Computed values

- free-standing (111) slab of polar orthorhombic (Pca21) HfO2 with 5 cation layers, polar axis c, with 1 HF taken up on each face per 45 Å² cell: PBEsol on r²SCAN+rVV10 geometries (remark: not checked against measurements; includes the effect of the field from its faces' net charge) surface excess energy per unit area relative to the parent crystal and gaseous HF at 0 K, averaged over both sides 0.681 J/m², energy measured from the monoclinic (P21/c) bulk and a reservoir of free HF at 0 K 251.0 meV per cation, binding energy per adsorbed HF relative to the pristine film (negative for favorable binding) -2.077 eV
- Si(100) 2×1 with both atoms of every dimer bearing one H, etch step F2(g) → F (on a further Si and a further Si) + F (on the site's own Si), with the surface's Si-Si parted (the first reaction of F2 near the Si-Si dimer bond of (*Ge)(*Si)(*SiH)SiH; Ge in place of one of the site's Si neighbours), 1.18 nm² cell: HSE06-D3(BJ)//r²SCAN+rVV10 (remark: not checked against measurements) adsorption energy of the unreacted molecule (negative = exothermic) -0.02 eV, energy of reaction, separated reactants to product -5.72 eV
- 5-layer stack of WS2 in AbA BcB CbC BaB AcA stacking, sites lettered from the bottom, anions in capitals: HSE06-D3(BJ) on r²SCAN+rVV10 geometries (remark: not checked against measurements) electrostatic potential jump from the vacuum below to the vacuum above -146.8 mV, vertical 2D polarization (up is positive) -1.300 pC/m
- bare AlN(10-10), band of the Mo-O stretch of O bonded to Al and Mo (mixed with the Al-O stretch of O bonded to Al and Mo; one mode per cell) at the reacting site after the step MoO2Cl2 → MoO2Cl* + Cl*, 0.9 nm² cell: PBEsol (remark: the product may have lower forms) ν̃_harm 780 1/cm